DFT results

Calculations on La on Hf's site next to Sc on Hf's site in HfZrO4 (space group Pc) (an ordered alloy) with HSE06 hybrid DFT (remark: the host may rearrange around La_Hf–Sc_Hf(+2); the host may rearrange around La_Hf(+1); the host may rearrange around Sc_Hf(+1)) yield a pairing energy (La_Hf⁺ + Sc_Hf⁺ ⇌ (La_Hf-Sc_Hf)²⁺, positive = bound) of 0.96 eV.

With r2SCAN meta-GGA, we obtain for the arsenic–beryllium complex (As_N–Be_Ga) in gallium nitride (GaN) (remark: As_N–Be_Ga can rearrange into a lower defect) a pairing energy (As_N⁺ + Be_Ga⁰ ⇌ (As_N-Be_Ga)⁺, positive = bound) of 1.59 eV, a pairing energy (As_N⁰ + Be_Ga⁰ ⇌ (As_N-Be_Ga)⁰, positive = bound) of 1.47 eV and a pairing energy (As_N⁰ + Be_Ga⁻ ⇌ (As_N-Be_Ga)⁻, positive = bound) of 0.45 eV.